Simulation summary

With B3LYP-D4/C-PCM with 12 explicit outer waters, we obtain for [FeCl₂(H₂O)₄] dissolved in water (octahedron, 2S+1 = 5) an average iron–chlorine bond length of 2.571 Å, a mean Fe–O(aqua) distance of 2.160 Å, a number of solute–H···OH₂ hydrogen bonds to the outer waters of 7 and a number of H-bonds accepted from outer-shell waters of 9.
Calculations on aqueous [FeCl3(H2O)3]⁻ (octahedral, quintet) with B3LYP-D4/C-PCM with 12 explicit outer waters yield an average iron–chlorine bond length of 2.577 Å, a mean Fe–O(aqua) distance of 2.161 Å, a number of solute–H···OH₂ hydrogen bonds to the outer waters of 6 and a number of H-bonds accepted from outer-shell waters of 9.
Calculations on aqueous [FeCl6]³⁻ (octahedral, sextet) with B3LYP-D4/C-PCM with 12 explicit outer waters yield an average iron–chlorine bond length of 2.448 Å, a number of solute–H···OH₂ hydrogen bonds to the outer waters of 0.00 and a number of H-bonds accepted from outer-shell waters of 12.
With B3LYP-D4/C-PCM with 12 explicit outer waters, we obtain for [FeCl(H₂O)₅]⁺(aq) (octahedron, 2S+1 = 5) an average iron–chlorine bond length of 2.503 Å, a mean Fe–O(aqua) distance of 2.190 Å, a number of solute–H···OH₂ hydrogen bonds to the outer waters of 10 and a number of H-bonds accepted from outer-shell waters of 7.
Calculations on aqueous [FeCl5(H2O)]²⁻ (octahedral, sextet) with B3LYP-D4/C-PCM with 12 explicit outer waters yield an average iron–chlorine bond length of 2.426 Å, a mean Fe–O(aqua) distance of 2.122 Å, a number of solute–H···OH₂ hydrogen bonds to the outer waters of 2 and a number of H-bonds accepted from outer-shell waters of 8.